Simulation summary

Within HISS, a Si dangling bond (backed by three C) near the interface of nitrided SiO2 on the polar faces of 4H-SiC (0.7 Å into the 4H-SiC from interface 1, the Si face, (0001), of 4H-SiC against nitrided SiO2, total charge 0, reaction: Si-F + H2O → Si-OH + HF) (remark: one path at one site in one model; an end point may not be fully relaxed; the path dips below its start; not checked against measurements) is found to have a forward activation energy of 1.26 eV and an energy of the final state relative to the initial state of -0.32 eV.